formula & symmetry & case & theory & substitution energy [eV] \\
\hline
dimagnesium tricarbide (Mg$_2$C$_3$) & C2/m & Cd incorporated on the Mg sublattice, 1 in 24 & r²SCAN & 2.2 \\